Q: What does r2SCAN give for the Nb2Ir6B (3 1 1) surface (No. 225)?
A: The E_vac − EF is 4.74 eV.

Q: What does r2SCAN+rVV10 give for the Li2AuSb (1 1 0) surface (No. 216)?
A: The E_vac − EF is 3.53 eV.

Q: What does r2SCAN give for the Y2IrGe (1 0 0) surface (No. 11)?
A: The E_vac − EF is 3.55 eV.

Task: estimate the r2SCAN result for the FeAl (1 0 1) surface (No. 123).
Answer: E_vac − EF 4.74 eV

Task: estimate the r2SCAN result for the (310) surface of Ta5Co (C2/m).
Answer: E_vac − EF 4.69 eV

Q: What does r2SCAN give for the (001) surface of Hf5C4O (I4/m)?
A: The E_vac − EF is 2.99 eV.

Task: estimate the r2SCAN result for the FeB-type LaCu (0 0 1) surface.
Answer: E_vac − EF 2.74 eV

Task: estimate the r2SCAN result for the BaAuZn2Ge (1 1 0) surface (No. 107).
Answer: E_vac − EF 3.24 eV

Task: estimate the r2SCAN result for the YAgSb2 (1 0 3) surface (No. 129).
Answer: E_vac − EF 4.29 eV

Q: What does r2SCAN give for the (20-25) surface of Ca2Pd3Cu (R-3m)?
A: The E_vac − EF is 3.23 eV.

Q: What does r2SCAN+rVV10 give for the LaPt2Si2 (1 0 0) surface (No. 129)?
A: The E_vac − EF is 4.05 eV.

Task: estimate the r2SCAN result for the Sc4ZrN5 (3 1 0) surface (No. 87).
Answer: E_vac − EF 2.35 eV

Task: estimate the r2SCAN result for the La2InTe (1 1 1) surface (No. 63).
Answer: E_vac − EF 3.13 eV

Task: estimate the r2SCAN result for the Zr3SnN (0 1 0) surface (No. 63).
Answer: E_vac − EF 4.68 eV

Q: What does r2SCAN give for the NiGeSb (0 1 0) surface (No. 14) (spin-restricted)?
A: The E_vac − EF is 4.60 eV.

Q: What does r2SCAN give for the Mg (0 0 1) surface (No. 225)?
A: The E_vac − EF is 3.68 eV.
Measurements on Mg (phase not stated) find a work function of 3.66 eV (relatively uncertain value, photoemission).

Q: What does r2SCAN give for the PrB12 (3 3 1) surface (No. 225)?
A: The E_vac − EF is 3.80 eV.

Task: estimate the r2SCAN result for the Sc3HgN (1 1 0) surface (No. 221).
Answer: E_vac − EF 2.64 eV

Q: What does r2SCAN give for the D019 WCo3 (20-21) surface (No. 194)?
A: The E_vac − EF is 4.91 eV.

Task: estimate the r2SCAN result for the TiW7 (1 1 2) surface (No. 123).
Answer: E_vac − EF 4.81 eV

Task: estimate the r2SCAN result for the (011) surface of Sr2CuGeSi2 (Fmmm).
Answer: E_vac − EF 2.34 eV

Q: What does r2SCAN give for the Hf3Si (1 0 1) surface (No. 86)?
A: The E_vac − EF is 3.70 eV.

Task: estimate the r2SCAN result for the (103) surface of ThAu2Al2 (P4/nmm).
Answer: E_vac − EF 4.13 eV

Task: estimate the r2SCAN result for the (015) surface of MoPd2 (Immm).
Answer: E_vac − EF 4.81 eV